Computed values

La2Pd4As3P (space group P-4m2) by HSE06 -> density of states within about 0.4 eV of the Fermi energy 0.273 states/eV per atom
ZrSe2I2, free-standing 2D crystal by WC -> conduction band minimum below the vacuum level 4.51 eV